Calculated properties

Formula & Space group & Functional & ion-clamped dielectric constant (r²SCAN) \\
\hline
monoclinic silver lead chloride Ag$_3$Pb$_2$Cl$_7$ & Cm & r2SCAN & 4.67 \\
orthorhombic actinium aluminum selenide Ac$_3$AlSe$_6$ & Cmc2$_1$ & r2SCAN & 5.60 \\
half-Heusler ZrPdSn & - & r2SCAN & 18.29 \\
monoclinic Ag1 Cu1 Ga2 Se2 Te2 & C2 & r2SCAN & 10.01 \\
InAl2P3 & Cc & r2SCAN & 8.01 \\
monoclinic zirconium trisulfide & P2$_1$/m & r2SCAN & 6.98 \\
triclinic ordered Hf$_{0.75}$Ti$_{0.25}$O$_2$ & P-1 & r2SCAN & 5.04 \\
As16S17 & P1 & r2SCAN & 5.57 \\